Simulation summary

According to PBEsol on HSE06 geometries, the nitrogen–nitrogen complex (N$_{\mathrm{O}}$–N$_{\mathrm{O}}$) in B1 MgO (charge -1, spin 1/2, about D2h symmetry, nucleus: Mg with 5 O at 2.11 to 2.13 Å and 1 N at 2.12 Å, 2.12 Å from the atom with the most spin, mean of 4 alike) has a ²⁵Mg quadrupolar coupling constant C$_Q$ of -3.83 MHz and a Voronoi spin population of the atom of 0.015 electrons.

According to RPBE on r2SCAN geometries, molybdenum diffusion via vacancies in cubic AlOs [Pm$\bar{3}$m] (starting from Mo_Os + V_Os, lowest-energy pair with Mo moved to the Al site) (remark: the same calculation in r2SCAN missed its lab check; an upper bound) has an activation energy of diffusion at a fixed vacancy concentration of 2.53 eV.

According to r2SCAN with a full core hole, an O atom (neighbours Ga at 1.82 Å (which has 4 O), In at 2.11 Å (5 O), In at 2.18 Å (5 O); 3.09 Å from the defect) at an O vacancy (charge 0; the missing O was bonded to 2 In and 1 Ga; nearest metals Zn at 1.5 Å, Ga at 1.8 Å, In at 2.2 Å, In at 2.4 Å and In at 3.7 Å) in amorphous In-Ga-Zn oxide (In:Ga:Zn = 1:2:1) (1 eV broadening, energy scale calibrated to ZnO's measured peak) (remark: such values missed their lab check; a learned potential made the glass) has an oxygen K-edge XAS onset (0.25 Mb cross-section threshold) of 531.89 eV, a centre of gravity of the oxygen K-edge X-ray absorption spectrum over 528–548 eV of 538.11 eV, a location of the 1st of 2 maxima in the O K-edge absorption cross-section of 533.2 eV and an O K-edge NEXAFS peak energy (2nd peak out of 2) of 536.5 eV.

At the DFT-HSE06 level, a substitutional rhenium impurity at the cadmium site (Re$_{\mathrm{Cd}}$) in zinc-blende CdTe [F$\bar{4}$3m] (spin magnetic moments of 4 and 5 μB in charge states +1 and 0, respectively, metastable in charge state +1) (remark: such energies were too low in their lab check) shows a vertical emission energy for radiative electron capture at charge state +1 of 0.56 eV, a vertical excitation energy from the defect level to the CBM, initial charge state 0 of 1.21 eV, a vertical PL energy, valence band hole captured by the defect at q = 0 of 0.30 eV and an E$_{abs}$ for hole photoemission to the valence band from q = +1 (vertical) of 0.95 eV.

According to DFT-HSE06, the carbon–carbon complex (C$_{\mathrm{Al}}$–C$_{\mathrm{Al}}$) in alpha-Al$_2$O$_3$ [R$\bar{3}$c] (charge +3, spin 1/2, about C1 symmetry, nucleus: Al with 5 O at 1.82 to 1.99 Å, 1.99 Å from the atom with the most spin) has an aluminum-27 nuclear quadrupole coupling eQV_zz/h of 8.09 MHz, an asymmetry of the EFG tensor of 0.83, a Voronoi spin population of the atom of -0.006 electrons, a s-orbital spin population in the atom's PAW sphere of -0.002 electrons, a l = 1 component of the spin population in the atom's PAW sphere of -0.003 electrons and a d-orbital spin population in the atom's PAW sphere of -0.002 electrons.

According to DFT-r2SCAN, a substitutional nitrogen impurity (N_O) in an amorphous oxide of Ga and Zn in the atomic ratio 2:1 (remark: a learned potential made the glass; not checked against measurements, and a related check on crystals missed) has a standard deviation σ of the site-resolved reaction energies for filling oxygen vacancies of charge 0 from ½N$_2$ to give defects of charge -1 with the Fermi level at the bottom of the conduction band of 0.51 eV and a standard deviation σ of the site-resolved reaction energies for filling oxygen vacancies of charge +2 from ½N$_2$ to give defects of charge -1 with the Fermi level at the bottom of the conduction band of 0.78 eV.

At the DFT-HSE06 level, interstitial H near the orthorhombic Hf$_{0.5}$Zr$_{0.5}$O$_2$(100)/amorphous SiO$_2$ interface (1.8 Å inside a-SiO$_2$ from interface 1, coordinated by 1 O (q = +1) or 1 Si (q = -1)) (remark: one site in one model; a metastable level; the H stays a proton, with its electrons on the stack's own atoms; this method missed its lab check; includes rebonding) shows an optical charge transition level from 0 to -1 with respect to the VBM of orthorhombic-phase Hf$_{0.5}$Zr$_{0.5}$O$_2$, positive upward of 5.78 eV, a reorganisation energy released in charge state -1 after vertical charge transition from 0 of 3.44 eV and a configuration coordinate displacement ΔQ for the 0/-1 transition of 9.5 amu^½ Å.

At the B3LYP-D4/C-PCM level, the first transition state in the aqueous cleavage of the Si-C bond of Si(OSiH3)2(OH)-CH3 (a cluster model of a low-k organosilicate) by water (helped by ethylenediamine) (3 further explicit waters, etchant at 1 mol/L, associative path; at this point: Si-O forms and H transfer) shows a Si–C distance to the leaving group of 1.863 Å, an absolute value of the imaginary frequency of 633 cm-1, a length of the partially formed Si-O bond of 2.193 Å and an attack angle relative to the bond to the leaving group of 84 °.